Computed values

We ran r2SCAN on the (10-14) surface of GaAlF6 (R32) and found that its γ_surf is 0.98 J/m2. We ran r2SCAN on In2GaAlP4 (#121) and found that its formation energy from the elements is -0.48 eV atom⁻¹. We ran r2SCAN on Ti2CoCuSn2 (#115) and found that its cell volume per atom is 17.5 Å³/atom. We ran HSE06 on BaCa3Se4 (#166) and found that its theoretical energy band gap is 2.66 eV. When Ta2Tc5Ge2 (#156) is calculated with r2SCAN, the formation energy from the elements is -0.33 eV atom⁻¹. When Sc2PdSi3 (#69) is calculated with r2SCAN, the average screening-induced shift of the palladium 3d5/2 level is 0.81 eV. We ran r²SCAN+rVV10 on Au2PbP2 (#63) and found that its net magnetic moment μ is 0.00 μ_B/atom. We ran r2SCAN on LiPdBe2 (#225) and found that its net magnetic moment μ is 0.00 μ_B/atom.